Simulation summary

Crystal & System & Theory & Remark & Arrhenius activation energy of molecular desorption (250 °C) [eV] & Log10 of the rate constant of molecular desorption in s⁻¹ (150 °C) & Log10 of the rate constant of molecular desorption in s⁻¹ (250 °C) & Log10 of the rate constant of molecular desorption in s⁻¹ (350 °C) \\
\hline
amorphous HfO2 film surface with an areal OH density of 6.7/nm² & (cyclopentadienyl)trimethoxohafnium adsorbed on a full inhibitor layer of (dimethylamino)trimethylsilane (bound by SiMe3(NMe2) + H* → SiC3H9* + C2H7N; 2.5 per nm²), less one molecule per cell,, surface cell area 1.19 nm² & transition-state theory on ωB97M-V//r²SCAN+rVV10 & not checked against measurements; one patch of a glass that a learned potential made; with estimated vibrations & 1.73 & 2.7 & 6.6 & 9.3 \\